compound & space group & theory & (1/ρ)(dρ/dT) at 300 K [% per K] & volume resistivity at 77 K [μΩ-cm] & ρ$_{wire}$ (8 nm, 300 K, best of three axes) [μΩ-cm] & current-weighted MFP at 300 K [nm] & Drude relaxation time at 300 K [fs] & electronic thermal conductivity κ$_{e}$ at 300 K estimated using the Wiedemann-Franz law [W/m·K] \\
\hline
PdIn & Pm-3m & r²SCAN & 0.34 & 2.3 & 23 & 9.8 & 7.4 & 71 \\